{"formula": "regular carbon-carbon bond close to the polar-face 4H-SiC/SiO2 interface in model 4", "case": "1.1 Å into the 4H-SiC from interface 1, the Si face, (0001), of 4H-SiC against SiO2, at a site bonded to 1 C + 3 Si", "xc": "TASK", "remark": "one site in one model; a metastable level in HSE06; the defect moves or rebonds away from this site; the same calculation in HSE06 missed its lab check", "+2/+1 CTL referenced to the 4H-SiC VBM [eV]": 0.76}